Computed values

trigonal NiPtO4 in No. 164, superlattice with a 2 + 2 repeat / HISS+SOC / electron effective mass 1.28 m_e
2H-CuAlO2 in No. 194 / WC / electron effective mass 0.66 m_e
trigonal Na2SrSeS in No. 164, superlattice with a 4 + 4 repeat / r2SCAN meta-GGA / electron effective mass 0.28 m_e
cubic NaSrSb in No. 216 / vdW-DF / electron effective mass 0.19 m_e
GeSSe in C2/m / GLLB-SC / electron effective mass 0.58 m_e
tetragonal LiLa2AuO2Te2 in No. 115 / r2SCAN meta-GGA / electron effective mass 2.87 m_e
alpha-AgAlO2 / optB86b-vdW / electron effective mass 0.51 m_e
rhombohedral NaTaO3 in No. 161 / SCAN / electron effective mass 0.69 m_e